Calculated properties

Task: estimate the r2SCAN+rVV10 result for a freestanding HfO2 membrane with (101) faces and 8 cation layers, derived from the polar oIII polymorph (Pca2_1) (c as the polar axis, uptake of 3 HCl per surface in a 36 Å² cell) (remark: not checked against measurements; it may have no barrier to the lower form; only metastable).
Answer: eff. coordination no., cation layer 1 from the positive-polarization side 6.2, eff. coordination no., cation layer 2 from the positive-polarization side 6.6, eff. coordination no., cation layer 3 from the positive-polarization side 6.3, eff. coordination no., cation layer 4 from the positive-polarization side 6.5, eff. coordination no., cation layer 5 from the positive-polarization side 6.7 and eff. coordination no., cation layer 6 from the positive-polarization side 6.3